Calculated properties

crystal; symmetry; system; theory; total magnetic moment per atom [μ_B/atom]; experiment
alpha-elemental iron; -; -; revPBE; 2.23; saturation moment per atom 2.219 μB (bcc, extrapolated to 0 K)
Ni6FeMn; P4/mmm; -; GGA-PBEsol; 1.23; -
Gd2O2Se; P-3m1; +1.5% uniaxial strain along [0001], other dimensions held; PBE+U; 2.80; -
CoRu5; P-3m1; +3% equibiaxial strain in (0001); GGA-PBE; 0.19; -
CeRbOSe; Pmm2; -; GGA-PBEsol; 0.25; -
MnCdS2; Cm; -; PBE+U; 0.00; -
Fe2Y2O5; Pbam; -; r²SCAN; 0.00; -
Cr3Se4; C2/m; lattice fixed to that of Ni3Se4; GGA-PBEsol; 0.97; -
barium iron tantalate (Ba2FeTaO6); P4/mmm; -; GGA-PBE; 0.37; -
Co2RhIr; P2/m; -; GGA-PBEsol; 1.15; -
Fe4Mn; I4/mmm; -1% equibiaxial strain in (001); SCAN; 2.74; -
Cu4Cd3O7; Imm2; -; AM05+U; 0.16; -